[DFT-LDA] cubic TiS2 (Fd-3m), P substituting for Ti, 1 in 16: calculated gap between filled and empty levels = 0.000 eV
[OFR2] Cd10Hg2SbSe11 (R3, no. 146): calculated gap between filled and empty levels = 0.000 eV
[N12] Ga3PAsSb (P3m1, no. 156): calculated gap between filled and empty levels = 0.000 eV
[HSE06 hybrid DFT] MgGa2SnN4 (I-42m, no. 121), indium-on-tin substitution, 1 in every 4 substituted: calculated gap between filled and empty levels = 0.000 eV, largest spin moment on one atom = 0.181 μB
[MS1] In2Ga4AlAs7 (R3m, no. 160): calculated gap between filled and empty levels = 0.139 eV
[PBEsol+D3(BJ)] Bi2Sb2SeTe5 (C2/m, no. 12), neutral antimony-on-tellurium antisite defect (next to 3 Bi), 40-atom simulation cell: calculated gap between filled and empty levels = 0.000 eV
[HSE06 hybrid DFT] Hf3Pd4Bi2Sb2 (Fmm2, no. 42), vanadium-on-hafnium substitution (site 2 of 2), 1 in every 9 substituted (remark: doubtful: the moment doesn't fit the electron count, so bands are partly filled on this k-mesh): calculated gap between filled and empty levels = 0.000 eV, net spin moment of the cell = 1.5 μB, largest spin moment on one atom = 2.378 μB
[revPBE0] Ga3AlSeTe5 (Cm, no. 8), bismuth-on-tellurium substitution (site 2 of 5), 1 in every 15 substituted: calculated gap between filled and empty levels = 0.000 eV
[HSE06 hybrid DFT] InGaAs2 (R3, no. 146), silicon-on-gallium substitution (site 1 of 2), 12.5% Si doping: calculated gap between filled and empty levels = 0.000 eV
[HSE06 hybrid DFT] Y6UO12 (R-3, no. 148), nitrogen-on-oxygen substitution (4-fold site), 1 in every 24 substituted: calculated gap between filled and empty levels = 2.563 eV, net spin moment of the cell = 1 μB, largest spin moment on one atom = 0.694 μB
[DFT-LDA] In3Ga4AlN8 (R3m, no. 160), neutral indium self-interstitial, 48-atom simulation cell: calculated gap between filled and empty levels = 0.000 eV
[HSE06 hybrid DFT] Mn2SnS6 (C2/m, no. 12), neutral sulfur vacancy (next to 1 Mn and 2 Sn), 27-atom simulation cell: calculated gap between filled and empty levels = 0.178 eV, net spin moment of the cell = 18 μB, largest spin moment on one atom = 3.843 μB